First-principles data

At the TASK level, cubic titanium orthosilicate [F-43m] (keeping the GeSiO<sub>4</sub> lattice) (remark: doubtful) shows a hole effective mass (harmonic mean over directions) of 1.733 m_e.

At the HSEsol level, rhombohedral Co<sub>3</sub>MnLi<sub>4</sub>O<sub>8</sub> [R-3m] shows a maximum local spin moment of 1.987 μB.